First-principles data

tantalum nitride (Ta5N6) [P63/mcm], V_Ta–O complex, minimum-energy V_Ta site, local environment of O: 2 Ta, 4 N / r²SCAN (remark: the real crystal is probably full of vacancies, unlike this ideal one) / shortest O-Ta distance 1.89 Å / shortest O-N distance 2.34 Å / distance of O from the nearest ideal Ta site (a vacated one) 1.17 Å